Computed values

Within PBE, CuPt-ordered GaP<sub>0.5</sub>As<sub>0.5</sub> (R3m) (+0.5% axial strain in the [11-20] direction) is found to have an atomic volume of 22 A^3/atom.
Mo2Re (Fmmm) was studied in PBEsol, where its N(E) within ~0.2 eV of E<sub>F</sub> equals 0.875 states/eV per atom and its mean carrier speed at the Fermi energy equals 6.567 10⁵ m/s.
trigonal ordered CdS<sub>0.75</sub>Se<sub>0.25</sub> (P3m1) was studied in PBEsol, where its atomic volume equals 26 A^3/atom.
orthorhombic H₂HgGeO₄ (Pmc2₁) was studied in r²SCAN, where its E<sub>form</sub> equals -1.1 eV per atom.
Within rSCAN, trigonal InYbAl<sub>2</sub>O<sub>6</sub> (P-3m1) (under 10 GPa) (remark: 4f levels left out) is found to have a calculated bandgap of 3.7 eV.
tetragonal CoNi<sub>3</sub> (I4/mmm) (+2% axial strain in the [001] direction) was studied in MACE-MPA-0 (machine-learned potential), where its atomic volume equals 11 A^3/atom.
KCuPbN2 (P-4m2) was studied in PET-MAD-S 1.6 (machine-learned potential) (remark: without LO-TO splitting), where its highest optical phonon frequency at Γ equals 384 cm-1.
tetragonal CoAl<sub>3</sub>Cu<sub>2</sub> (P4mm) (under 1.5 GPa) was studied in PBE, where its atomic volume equals 13 A^3/atom.
Within PBEsol, C15 HfV<sub>2</sub> is found to have a N(E) within ~0.2 eV of E<sub>F</sub> of 2.122 states/eV per atom.
Within PET-OMAD-S (machine-learned potential), γ-MoC (P-6m2) (+2.25% shear strain between [1-100] and [11-20]) (remark: without LO-TO splitting) is found to have a highest optical phonon frequency at Γ of 588 cm-1.
Within PBE, orthorhombic ordered Si<sub>0.5</sub>Ge<sub>0.5</sub>O<sub>2</sub> (Pnc2) is found to have a lowest zone-centre optic mode frequency (negative when imaginary) of 225.4 cm-1, an orientationally averaged electronic relative permittivity ε<sub>r</sub>,∞ of 4.033 and a direction-averaged n(0) of 2.008.
Ag2CoMnO4 (I-4m2) was studied in WC, where its magnetic moment per atom equals 0.7 μB per atom.